Computed values

compound; symmetry; system; method; remark; result
alpha-GeSe; Pnma; substitutional Au on the Ge site; r2SCAN+rVV10; -; "number of singly occupied orbitals in the 0 charge state 1; number of singly occupied orbitals in the -1 charge state 0.0; number of singly occupied orbitals in the -3 charge state 0.0; on-site magnetic moment of Au in the 0 charge state, integrated over the PAW sphere 0.13 Bohr magnetons"
Aurivillius-phase SrBi2Ta2O9; Cmc21; substitutional Ce on the Sr site; r2SCAN; the spin is unsure; "number of singly occupied orbitals in the +2 charge state 0.0; number of singly occupied orbitals in the +1 charge state 1; on-site magnetic moment of Ce in the +1 charge state, integrated over the PAW sphere 0.93 Bohr magnetons"
hexagonal CdS; -; substitutional Mn on the Cd site; r2SCAN+rVV10; -; "number of singly occupied orbitals in the +1 charge state 4; number of singly occupied orbitals in the 0 charge state 5; on-site magnetic moment of Mn in the +1 charge state, integrated over the PAW sphere 4.03 Bohr magnetons; on-site magnetic moment of Mn in the 0 charge state, integrated over the PAW sphere 4.35 Bohr magnetons"
zircon (ZrSiO4); -; substitutional Li on the Si site; r2SCAN; -; "number of singly occupied orbitals in the +2 charge state 1; number of singly occupied orbitals in the +1 charge state 0.0; number of singly occupied orbitals in the 0 charge state 1; number of singly occupied orbitals in the -2 charge state 1; number of singly occupied orbitals in the -3 charge state 0.0"
YAl3N4; Cm; Nb on Al's site, an ordered alloy, on the 2a site with 4 N neighbours at a mean 1.95 Å; r2SCAN; the spin is unsure; "number of singly occupied orbitals in the +2 charge state 0.0; number of singly occupied orbitals in the +1 charge state 1; number of singly occupied orbitals in the 0 charge state 2; on-site magnetic moment of Nb in the +1 charge state, integrated over the PAW sphere 0.59 Bohr magnetons; on-site magnetic moment of Nb in the 0 charge state, integrated over the PAW sphere 1.14 Bohr magnetons"
MgZnSe2; P-4m2; Ge on Se's site, an ordered alloy; r2SCAN+rVV10; the spin is unsure; "number of singly occupied orbitals in the +2 charge state 0.0; number of singly occupied orbitals in the -1 charge state 1"
α-Sb2Te3; -; substitutional Re on the Sb site; r2SCAN+rVV10; the spin is unsure; "number of singly occupied orbitals in the 0 charge state 2; number of singly occupied orbitals in the -1 charge state 1; on-site magnetic moment of Re in the 0 charge state, integrated over the PAW sphere 1.34 Bohr magnetons; on-site magnetic moment of Re in the -1 charge state, integrated over the PAW sphere 0.74 Bohr magnetons"
GaSb; -; substitutional I on the Sb site; r2SCAN+rVV10; -; "number of singly occupied orbitals in the +2 charge state 0.0; number of singly occupied orbitals in the +1 charge state 1; number of singly occupied orbitals in the 0 charge state 0.0; on-site magnetic moment of I in the +1 charge state, integrated over the PAW sphere 0.07 Bohr magnetons"